DFT results

Task: estimate the LAK result for Sn<sub>2</sub>OF<sub>5</sub> [C2/m] (remark: doubtful: it includes the strain energy of another functional's geometry).
Answer: heat of formation -2.6 eV/atom

Q: What does PBE give for RhCo intermetallic [Pm-3m]?
A: The heat of formation is 0.2 eV/atom.